Calculated properties

| formula | symmetry | system | theory | remark | result | experiment |
|---|---|---|---|---|---|---|
| PtNi2Si2 | P4/mbm, No. 127 | - | MACE-MPA-0 (machine-learned potential) | without LO-TO splitting | maximum zone-center phonon frequency (no LO-TO splitting) 350 cm^-1 | - |
| MgLuYAl | F-43m | - | PBEsol | - | formation energy -0.27 eV atom⁻¹ | - |
| calcium monotelluride | F-43m, No. 216 | - | optB88-vdW | without LO-TO splitting | maximum zone-center phonon frequency (no LO-TO splitting) 170 cm^-1 | - |
| Sr2MgN6C6O6 | R-3 | - | r2SCAN | doubtful | effective mass of electrons 1.87 mₑ | - |
| MgIn3 | I4/mmm, No. 139 | - | HISS | - | lowest Γ-point phonon frequency excluding acoustic modes (imaginary reported as negative) 70.82 cm^-1 | - |
| Cu3Zn2Sb | P-3m1, No. 164 | - | PBEsol | - | density of electronic states g(E) within roughly 0.2 eV on either side of the Fermi level 0.315 states/eV per atom; C11 168.9 GPa; C12 88.15 GPa; C13 84.76 GPa; C33 96.78 GPa; C44 -2.43 GPa | - |
| KAlSiO4 | I-4, No. 82 | - | SCAN+rVV10 | - | formation energy -3.10 eV atom⁻¹ | KAlSiO4 (kalsilite, P63): formation enthalpy -2111.8 kJ/mol (298 K) |
| MnCo3Ga2 | P2/m, No. 10 | - | mBEEF | - | computed energy gap 0.00 eV | - |
| ordered Sn0.25Si0.75 | Pmma, No. 51 | -3% [001] uniaxial strain | WC | - | density of electronic states g(E) within roughly 0.2 eV on either side of the Fermi level 0.120 states/eV per atom | - |
| Ta3Cu2 | I4/mmm, No. 139 | - | HSE06 | - | C33 291.5 GPa; C44 78.39 GPa; Poisson's ratio from the Hill-averaged bulk and shear moduli 0.324; longitudinal sound velocity vl (polycrystalline) 4.510 km/s; polycrystalline transverse sound velocity 2.300 km/s; elastic Debye temperature θD 306.4 K | - |
| Sn4S7Te | Pm | - | HSE06+D3(BJ) | - | formation energy -0.53 eV atom⁻¹ | - |
| LuIr2Al3 | P6/mmm, No. 191 | - | MACE-MPA-0 (machine-learned potential) | - | volume per atom 16.9 Å^3/atom | - |